First-principles data

1. TiNbAl in P63/mmc: PBEsol+DMFT largest persistent d-electron local moment in the paramagnet 0.083 μ_B, maximum short-time (τ = 0) d-shell moment 1.731 μ_B, quasiparticle mass renormalisation 1.138
2. ZrRu4Al3 in P4/mmm: PBEsol+DMFT largest persistent d-electron local moment in the paramagnet 0.136 μ_B, maximum short-time (τ = 0) d-shell moment 1.427 μ_B, quasiparticle mass renormalisation 1.177
3. MnAl in Pm-3m, -1.6% biaxial strain in the (110) plane: PBEsol+DMFT largest persistent d-electron local moment in the paramagnet 2.360 μ_B, maximum short-time (τ = 0) d-shell moment 2.828 μ_B
4. HfMo2VC4 in P4/mmm: PBEsol+DMFT largest persistent d-electron local moment in the paramagnet 0.224 μ_B, maximum short-time (τ = 0) d-shell moment 1.784 μ_B, quasiparticle mass renormalisation 1.153